## baddeleyite-type HfO2, Ti dopant on a Hf site complexed with a Hf-site vacancy (Ti_Hf–V_Hf)
hybrid DFT (HSE06) results
remark: some electrons of Ti_Hf–v_Hf(-5) may be the host's own; Ti_Hf–v_Hf(-5) may not be converged; Ti_Hf–v_Hf can rearrange into a lower defect
μ_spin(q = -5): 1 μ_B